First-principles data

| Formula | Space group | System | Method | Remark | Result |
|---|---|---|---|---|---|
| TiSnS4 | #17 | - | SOGGA | - | direction-averaged hole mass mh (harmonic mean) 1.389 m_e |
| NaLiSn2Br6 | #146 | - | r²SCAN+D3(BJ)-ATM | without LO-TO splitting | highest phonon wavenumber at q = 0 (without LO–TO splitting) 221 cm-1 |
| HfZr2TiN4 | #25 | - | PET-OMat-S (machine-learned potential) | - | atomic volume 11.5 Å³ per atom |
| BaAuSn2Ge | #107 | - | r2SCAN meta-GGA | - | ΔHf -0.52 eV/atom |
| WRuIr2 | #123 | - | r2SCAN meta-GGA | - | electron-phonon resistivity at 300 K 10.6 uOhm cm |
| Sc3Br2ClI6 | #8 | - | HSE06+D3(BJ) | - | isotropic shear modulus μ (Hill approximation) 3.81 GPa; E_Hill 10.11 GPa; frequency of the highest optical mode at Γ in the computed cell 434.7 cm-1; ΔE_mix vs. Cm ScBrI2 and Cm ScClI2 0.128 meV atom⁻¹; νH 0.326 |
| MoPt2Ni | #123 | - | HSE12s | doubtful: differences from other cells or methods may come from unequal k-meshes, smearings or other settings | softest optical mode frequency at q = 0 (negative if unstable) 95.69 cm-1 |
| NaCa2AgBr6 | #146 | - | DFT (PBEsol) | - | elastic tensor component C44 10.02 GPa; νH 0.368; longitudinal wave speed cL in a polycrystal 3.160 km s⁻¹; transverse sound velocity vt of the polycrystalline aggregate 1.445 km s⁻¹; Debye temperature ΘD from the average sound velocity 157.1 K |
| Ba2SH2 | #164 | at 3 GPa | r²SCAN+D3(BJ) | - | static dielectric constant κ 9.3 |
| rock-salt barium selenide | #225 | - | r2SCAN meta-GGA | - | frequency of the highest optical mode at Γ in the computed cell 117.9 cm-1 |
| pyrochlore lutetium titanate | - | -1% uniaxial strain along [001] | PET-OMAD-S+D3(BJ) (machine-learned potential) | - | atomic volume 11.2 Å³ per atom |
| Ba2ZnSeO6 | #225 | - | HSE06 hybrid DFT | - | atomic volume 12.6 Å³ per atom |
| MgCdPb4S2Se4 | Cm | - | PET-MAD-S 1.6 (machine-learned potential) | - | bulk elastic modulus 24 GPa |
| TiS2 (titanium(IV) sulfide) | #136 | - | DFT-LDA | - | density of states within about 0.2 eV of the Fermi energy 0.159 states/eV per atom |
| Sc2AuGa3 | #156 | - | DFT (PBEsol) | - | density of states within about 0.2 eV of the Fermi energy 0.284 states/eV per atom; isotropic shear modulus μ (Hill approximation) 57.19 GPa; E_Hill 143.5 GPa; elastic tensor component C11 189.3 GPa; elastic tensor component C12 91.97 GPa; elastic tensor component C13 51.56 GPa |
| Ba3SrHf2SeS7 | #1 | - | MACE-MPA-0 (machine-learned potential) | - | isotropic shear modulus μ (Hill approximation) 11.50 GPa; E_Hill 30.37 GPa; frequency of the highest optical mode at Γ in the computed cell 379.1 cm-1; ΔE_mix vs. C2 Ba3SrHf2S8 and C2 Ba3SrHf2Se8 8.972 meV atom⁻¹; νH 0.320; longitudinal wave speed cL in a polycrystal 3.148 km s⁻¹ |